DFT results

Task: estimate the rev-vdW-DF2 result for Ir(cyclo[CCH2CH2CHCHCH2CH2CH])Cp adsorbed on Ir(211).
Answer: net Bader charge of the adsorbate -0.20 e, work function shift on adsorption at 1 adsorbate per 1.82 nm² -1.07 eV and highest harmonic wavenumber of the adsorbate 3103 cm⁻¹

Task: estimate the r2SCAN+rVV10 result for tricarbonyl(1,3-cyclohexadiene)ruthenium adsorbed on bare Ru(0001) (molecular adsorbate, areal density 0.99 nm⁻²) (remark: at best metastable, as a reacted form is lower in r2SCAN+rVV10).
Answer: net Bader charge of the adsorbate -1.49 e and Δφ upon adsorption -0.97 eV

Task: estimate the r2SCAN+rVV10 result for Hf(OMe)4 adsorbed on dried amorphous SiO2, with strained, exposed Si and 1.4 free OH per nm² (coverage 0.69 per nm², intact) (remark: one small patch, and a learned potential made the glass; the surface is metastable, as it has a lower form; at best metastable, as a reacted form is lower in r2SCAN+rVV10).
Answer: net Bader charge of the adsorbate -0.06 e and E_vac(after adsorption) − E_vac(before adsorption) -1.24 eV

Q: What does rev-vdW-DF2 give for CCHCHCHCHCC on Mo(110)?
A: The net Bader charge of the adsorbate is -2.52 e, the work function shift on adsorption at 1 adsorbate per 1.12 nm² is -0.39 eV and the highest harmonic wavenumber of the adsorbate is 3051 cm⁻¹.

Q: What does rev-vdW-DF2 give for Rh(cyclo[CH2CHCHCHCHCH])(MeCp) adsorbed on Rh(211) (remark: a bond is so stretched that an adsorbate may be little more than its pieces)?
A: The net Bader charge of the adsorbate is -0.24 e, the work function shift on adsorption at 1 adsorbate per 1.78 nm² is -0.92 eV and the highest harmonic wavenumber of the adsorbate is 3105 cm⁻¹.

Q: What does rev-vdW-DF2 give for Co(acac)2 adsorbed on Co/Si-terminated CoSi(100) precovered with 15.4 Si per nm² (1.56 nm² cell, acac: acetylacetonate) (remark: the surface itself rearranges; the layer is metastable)?
A: The net Bader charge of the adsorbate is -0.30 e, the work function shift upon adsorption is -0.43 eV and the highest harmonic wavenumber of the adsorbate is 3100 cm⁻¹.

Task: estimate the r2SCAN+rVV10 result for SiH2I2 on Si(100)-(2×1) with each dimer atom capped by a single H (molecular adsorbate, areal density 0.85 nm⁻²).
Answer: net Bader charge of the adsorbate 0.01 e and E_vac(after adsorption) − E_vac(before adsorption) 0.11 eV